Crystal, Case, Theory, Remark, Result
monoclinic HfO2, "nearest-neighbor Cu_i–Ba_Hf pair, charge 0, spin 1/2, about C1 symmetry, nucleus: O with 1 Cu at 1.93 Å and 3 Hf at 2.11 to 2.22 Å, 1.93 Å from the atom with the most spin", HSE06, -, isotropic ¹⁷O hyperfine constant A_iso -40.6 MHz; ¹⁷O dipolar hyperfine coupling T (A∥ = a_iso + 2T) -16.7 MHz; ¹⁷O quadrupolar coupling constant C_Q -3.18 MHz; asymmetry parameter η 0.87; net unpaired spin inside the atomic Voronoi polyhedron 0.092 electrons; N_s↑ − N_s↓ in the atom's PAW sphere 0.005 electrons
polar orthorhombic Hf0.5Zr0.5O2 (space group 29) with cation-site Ba at 6.25% and compensating O vacancies on 3.12% of the O sublattice, "(001) film at -2% biaxial strain, one quasi-random Hf15Zr15Ba2O62 cell, uniform polarization reversal with oxygen crossing the cation planes, through Pbcm", LDA, the same calculation in r2SCAN+rVV10 missed its lab check; real films switch at far lower fields, "forward intrinsic coercive field (maximum-slope estimate from the switching path) 17.2 MV/cm; intrinsic coercive field for backward switching, from the steepest slope of the energy path 19.1 MV/cm"
Br-terminated Si(111) (one Br per surface Si atom), "etch step (*Si)3SiBr + H2O(g) → (*Si)3Si(OH) + HBr(g) (H2O replacing Br), 1.15 nm² cell", HSE06-D3(BJ)//r2SCAN+rVV10, not checked against measurements, initial-state adsorption energy E_ad (negative for binding) -0.15 eV; E(separated products) − E(separated reactants) 0.27 eV; relative energy of the adsorbed product state (separated reactants = 0) -0.07 eV; desorption energy of the gas-phase product 0.34 eV
A-type La2O3, "nearest-neighbor Ge_La–Ge_La pair, charge +1, spin 1/2, about C1 symmetry, nucleus: O with 1 Ge at 1.79 Å and 2 La at 2.44 to 2.45 Å, 2.74 Å from the atom with the most spin", DD-PBE0 on HSE06 geometries, this charge is never the stable one, isotropic ¹⁷O hyperfine constant A_iso -42.8 MHz; ¹⁷O dipolar hyperfine coupling T (A∥ = a_iso + 2T) -6.75 MHz; ¹⁷O quadrupolar coupling constant C_Q -4.41 MHz; net unpaired spin inside the atomic Voronoi polyhedron 0.055 electrons